{"formula": "low-density a-InGaZnO₄ model with ρ = 5.53 g·cm⁻³", "case": "In atom (bonded to 6 O at 2.10 to 2.55 Å), melt-quench model no. 1, without defects", "xc": "r²SCAN", "remark": "such values missed their lab check, which had only other elements; a learned potential made the glass", "quadrupole coupling C_Q of ¹¹⁵In [MHz]": 228, "field-gradient asymmetry η": 0.27}
{"formula": "Si-Ge bond oxidation by HO₂⁻(aq) (Si(OSiH₃)₂(GeH₃)-GeH₃ cluster, model for SiGe under native oxide)", "case": "3 additional explicit water molecules, 1 M etchant, stepwise oxidation", "xc": "PBE0-D3(BJ)/SMD//B3LYP-D4", "remark": "this method missed its lab check; rough, as its top isn't a saddle; ωB97M-V's barriers for Ge and SiGe are far above those from measured etch rates", "Gibbs energy barrier at 25 °C (largest rise from the reactants or any minimum reached first) [kJ/mol]": 37.0, "log10 of the Eyring rate per bond in s⁻¹ (25 °C, 1 mol/L of etchant)": 6.3}
{"formula": "α-Al₂O₃", "case": "Ruᵢ center, total magnetic moment 2 μB for q = 0 and 1 μB for q = -1", "xc": "HSE06", "remark": "the spin is unsure; a lower electronic state was found; one charge is never the lowest (negative U); one vibration describes it poorly; such values missed their lab check", "Huang Rhys factor (charge 0, from the geometry of charge -1)": 84, "effective phonon energy (charge 0, along the 0/-1 configuration coordinate) [meV]": 25, "effective phonon energy (charge -1, along the 0/-1 configuration coordinate) [meV]": 28, "emission width at 0 K (hole capture at charge -1) [eV]": 0.56}
{"formula": "zincite (OZn)", "case": "Coᵢ center", "xc": "r2SCAN with HSE06 band edges", "remark": "a lower state may be missing; less sure for a partly filled d or f shell; a charge may not be stable; an unsure finite-size correction; the host's gap may be too narrow", "transition level above valence band (+3/+2) [eV]": 0.17, "transition level below conduction band (+3/+2) [eV]": 2.38}
{"formula": "organosilicate glass (SiCOH) with one methyl group to three Si (modelled as Si30C10O55H30)", "case": "reaction Si-O + H2O → Si-OH + H-O of one molecule with one Si-O bond, mean over 3 typical bonds", "xc": "r2SCAN+rVV10", "remark": "barely checked against measurements; the glass is a bond-switching model; probably about 0.2 eV too low, to judge by coupled cluster on molecules; at some sites a higher saddle may lie on the way", "transition-state energy (relative to the free gas and the empty glass) [eV]": 1.38, "activation barrier (from the molecule's lowest state beside the bond) [eV]": 1.80}
{"formula": "SiH₂-Si + HF₂⁻ reaction in water (Si–Si cleavage, (100)-like edge of the H-capped Si10 cage)", "case": "microsolvated by 3 extra waters, 1 mol/L etchant, associative route", "xc": "ωB97M-V/C-PCM//B3LYP-D4", "remark": "this method missed its lab check; the change with temperature is unreliable; rough, as its top isn't a saddle; B3LYP-D4 and ωB97M-V disagree, so the saddle may be misplaced", "log10 of the Eyring rate per bond in s⁻¹ (80 °C, 1 mol/L of etchant)": -2.4}
{"formula": "gaseous RuOCl3⁻", "case": "anion of: trichlorooxoruthenium", "xc": "ωB97M-V//ωB97X-D3(BJ)", "ground-state spin multiplicity": 1}
{"formula": "HfIrSn", "sg": "P6̄2m, No. 189", "case": "cell and coordinates from the r²SCAN meta-GGA", "xc": "PBEsol + Boltzmann transport with a constant mean free path", "remark": "not checked against measurements", "transverse orbital magnetoresistance Δρ/ρ (averaged over three axes, with field times mean free path at 100 T nm) [%]": 0.77, "transverse orbital magnetoresistance Δρ/ρ (averaged over three axes, with field times mean free path at 1000 T nm) [%]": 37, "longitudinal orbital magnetoresistance Δρ/ρ (averaged over three axes, with field times mean free path at 100 T nm) [%]": 0.33, "longitudinal orbital magnetoresistance Δρ/ρ (averaged over three axes, with field times mean free path at 1000 T nm) [%]": 9.2}
{"formula": "Al₂Cu", "sg": "I4/mcm, No. 140", "case": "interstitial iodine (Iᵢ) diffusion, on the way I takes a site of Al and pushes that atom out, at the highest saddle for diffusion along [001], I next to 7 Al and 4 Cu, host Al displaced off the lattice sites", "xc": "r²SCAN", "shortest I-Al distance [Å]": 2.68, "shortest I-Cu distance [Å]": 2.71, "distance of I from the nearest ideal Al site (a vacated one) [Å]": 1.03}
{"formula": "isolated neutral Tc–Cd diatomic system", "case": "most stable electronic state found within the spin-unrestricted approach", "xc": "scalar-relativistic ωB97M-V", "remark": "unlike r2SCAN's", "net number of unpaired spins (0.8 Å apart)": 1, "net number of unpaired spins (1.3 Å apart)": 1, "net number of unpaired spins (1.6 Å apart)": 1}
{"formula": "the 180° domain wall on (010) in polar orthorhombic (Pca21) ZrO2", "case": "with the tetragonal pattern reversed and the polar layers in register, which is locally Pbca, at +1% biaxial strain across the polar axis", "xc": "r²SCAN", "remark": "not checked against measurements", "wall energy [mJ/m²]": 13.7, "barrier for the whole wall to move one step (with oxygen crossing the cation plane) [mJ/m²]": 204.4, "change in polarization across the wall (with oxygen crossing the cation plane) [μC/cm²]": 139.8}
{"formula": "the reaction Mo(PhEt)2* → Mo(cyclo[C(CHCH3)CHCHCHCHCH])(PhEt)* + H* on Mo(321)", "case": "PhEt: ethylbenzene", "xc": "harmonic transition-state theory on rev-vdW-DF2", "remark": "this method missed its lab check on barriers; close to its periodic image, so may depend on the cell's size", "log10 of the backward rate constant in s⁻¹ (300 °C, per site at unit coverages)": 2.9}
{"formula": "isolated neutral Si–Y diatomic system", "case": "lowest-energy electronic solution found, classical scattering integral over the repulsive part of the pair potential, energy as E_CM", "xc": "scalar-relativistic Hartree-Fock", "remark": "not checked against measurements", "momentum-transfer cross section (at 100 eV) [Å²]": 4.01, "momentum-transfer cross section (at 300 eV) [Å²]": 2.30, "momentum-transfer cross section (at 1000 eV) [Å²]": 1.08, "momentum-transfer cross section (at 3000 eV) [Å²]": 0.507}
{"formula": "the gas-phase dissociative ionization e⁻ + Rh(SiH3)(CO)3 → Rh(CO)3 + SiH3⁺ + 2 e⁻", "xc": "ωB97M-V//ωB97X-D3(BJ)", "remark": "not checked against measurements", "thermochemical threshold energy at 0 K [eV]": 10.89}
{"formula": "gas-phase dissociative ionization e⁻ + BMeCl2 → BCl2⁺ + CH3 + 2 e⁻", "xc": "CCSD(T)//ωB97X-D3(BJ)", "remark": "not checked against measurements", "thermochemical threshold energy at 0 K [eV]": 11.84}
{"formula": "C", "sg": "Fd-3m", "case": "30° Shockley partial, Burgers vector 1/6⟨112⟩, line along ⟨110⟩, glide plane (111), core structure: shuffle set, without the glide set's core column, dipole array with cores 12 Å apart", "xc": "HSE06 on r2SCAN geometries", "remark": "not checked against measurements", "line energy (core, elastic and stacking fault parts) [eV/Å]": 2.933}